Calculated properties

formula & space group & method & result \\
\hline
Pd$_{5}$Ag$_{2}$Cu & #139 & PBEsol & G$_{Hill}$ 57.43 GPa; polycrystalline Young's modulus (Hill) 155.3 GPa; single-crystal elastic constant C11 274.0 GPa; single-crystal elastic constant C12 100.6 GPa; single-crystal elastic constant C13 152.7 GPa; single-crystal elastic constant C33 220.1 GPa \\
Sr$_{6}$SnSiNF & #216 & SG4 & G$_{Hill}$ 33.81 GPa; polycrystalline Young's modulus (Hill) 79.79 GPa; single-crystal elastic constant C11 87.36 GPa; single-crystal elastic constant C12 18.62 GPa; single-crystal elastic constant C44 33.45 GPa; Poisson's ratio (Voigt–Reuss–Hill average) 0.180 \\
Zr$_{2}$AgGa & #123 & PET-MAD-S 1.6 (machine-learned potential) & G$_{Hill}$ 32.36 GPa; polycrystalline Young's modulus (Hill) 87.67 GPa; single-crystal elastic constant C11 127.1 GPa; single-crystal elastic constant C12 81.98 GPa; single-crystal elastic constant C13 91.34 GPa; single-crystal elastic constant C33 120.5 GPa \\
Cs$_{2}$TlInI$_{4}$ & #10 & PET-OMat-S (machine-learned potential) & G$_{Hill}$ 4.70 GPa; polycrystalline Young's modulus (Hill) 12.27 GPa; Poisson's ratio (Voigt–Reuss–Hill average) 0.307; polycrystalline longitudinal sound velocity 1.967 km/s; speed of sound (shear waves, polycrystal) 1.039 km/s; θ$_{D}$ from the mean sound velocity 92.56 K \\
Pd$_{6}$GeSi$_{2}$ & #174 & SevenNet-l3i5 (machine-learned potential) & G$_{Hill}$ 38.88 GPa; polycrystalline Young's modulus (Hill) 108.3 GPa; single-crystal elastic constant C11 219.0 GPa; single-crystal elastic constant C12 148.3 GPa; single-crystal elastic constant C13 151.2 GPa; single-crystal elastic constant C33 183.0 GPa \\
ordered In$_{0.75}$Al$_{0.25}$As & #121 & PET-OMAD-S (machine-learned potential) & G$_{Hill}$ 26.43 GPa; polycrystalline Young's modulus (Hill) 68.57 GPa; single-crystal elastic constant C11 79.18 GPa; single-crystal elastic constant C12 45.11 GPa; single-crystal elastic constant C13 44.87 GPa; single-crystal elastic constant C33 78.73 GPa \\
LiTiNO & #187 & MACE-MPA-0 (machine-learned potential) & G$_{Hill}$ 49.30 GPa; polycrystalline Young's modulus (Hill) 134.1 GPa; single-crystal elastic constant C11 209.2 GPa; single-crystal elastic constant C12 188.9 GPa; single-crystal elastic constant C13 71.00 GPa; single-crystal elastic constant C33 353.4 GPa \\
Ca2AlIn3O8 & Pm & HSE06 & G$_{Hill}$ 42.96 GPa; polycrystalline Young's modulus (Hill) 115.9 GPa; maximum phonon frequency at Γ (simulation cell) 681.9 cm-1; Poisson's ratio (Voigt–Reuss–Hill average) 0.349; polycrystalline longitudinal sound velocity 5.920 km/s; speed of sound (shear waves, polycrystal) 2.853 km/s \\
Ba$_{2}$Ca$_{2}$GaSn & #2 & PET-OMAD-S (machine-learned potential) & G$_{Hill}$ 13.68 GPa; polycrystalline Young's modulus (Hill) 33.81 GPa; maximum phonon frequency at Γ (simulation cell) 168.5 cm-1; energy of mixing ΔE$_{mix}$ (reference states: BaCaGa and BaCaSn, both in space group C2/m) -3.009 meV per atom; Poisson's ratio (Voigt–Reuss–Hill average) 0.236; polycrystalline longitudinal sound velocity 3.066 km/s \\
Ni$_{4}$Au & #12 & PET-OMat-S (machine-learned potential) & G$_{Hill}$ 64.29 GPa; polycrystalline Young's modulus (Hill) 172.7 GPa; Poisson's ratio (Voigt–Reuss–Hill average) 0.343; polycrystalline longitudinal sound velocity 4.842 km/s; speed of sound (shear waves, polycrystal) 2.366 km/s; θ$_{D}$ from the mean sound velocity 341.1 K \\
BaCa$_{2}$SeO$_{6}$ & #148 & PBE0 & G$_{Hill}$ 48.15 GPa; polycrystalline Young's modulus (Hill) 125.2 GPa; single-crystal elastic constant C11 195.1 GPa; single-crystal elastic constant C12 79.10 GPa; single-crystal elastic constant C13 51.53 GPa; single-crystal elastic constant C33 187.6 GPa \\
BaTiN2 & P4/nmm & optPBE-vdW & G$_{Hill}$ 47.25 GPa; polycrystalline Young's modulus (Hill) 123.3 GPa; single-crystal elastic constant C11 180.6 GPa; single-crystal elastic constant C12 131.2 GPa; single-crystal elastic constant C13 58.92 GPa \\